Q: What does PBEsol ΔSCF on r2SCAN geometries give for B on Ga's site next to Cu on Ga's site in zinc-blende GaAs [F-43m] (charge -2, atom: As with 1 B at 2.14 Å, 1 Cu at 2.38 Å and 2 Ga at 2.45 to 2.46 Å, 2.1 Å from the defect) (remark: such values missed their lab check; one k-point can split like atoms by about 0.3 eV)?
A: The core-level As 3d binding-energy shift (relative to the perfect crystal) is -0.64 eV.